Calculated properties

tetragonal LaAg<sub>2</sub>Ga<sub>2</sub> (space group No. 139) by HSE -> V/N 21 Å³/atom
tetragonal KLiHgTe<sub>2</sub> (space group No. 119) by PET-OMAD-S (machine-learned potential) -> V/N 30 Å³/atom
tetragonal RuRh<sub>2</sub>Pt (space group No. 119), +1.5% axial strain in the [001] direction by mBEEF -> DOS within ~0.2 eV of E<sub>F</sub> 1.105 states/eV per atom, mean magnitude of the group velocity on the Fermi surface 4.724 10⁵ m/s, strain energy E<sub>s</sub> 2.919 meV atom⁻¹, axial stress under uniaxial loading (tensile positive) 5.188 GPa
trigonal LaInAlGe<sub>2</sub> (space group No. 156) by MS0 -> DOS within ~0.2 eV of E<sub>F</sub> 0.371 states/eV per atom
InGaAl3P5 (space group Imm2) by GGA-PBEsol -> calculated energy gap 1.4 eV
tetragonal Sr<sub>2</sub>CdO<sub>3</sub> (space group No. 139) by GGA-PBEsol -> Hill-averaged shear modulus G<sub>H</sub> 55.41 GPa, E<sub>Hill</sub> 140.2 GPa, elastic stiffness coefficient c<sub>11</sub> 165.5 GPa, elastic stiffness coefficient c<sub>12</sub> 67.14 GPa, elastic stiffness coefficient c<sub>13</sub> 59.98 GPa
cubic Mo<sub>6</sub>AlGe (space group No. 200) by PET-OMat-S (machine-learned potential) -> bulk elastic modulus 222 GPa
orthorhombic Mg<sub>4</sub>SSe<sub>2</sub>Te (space group No. 25) by HSE -> calculated E<sub>g</sub> (direct) 2.858 eV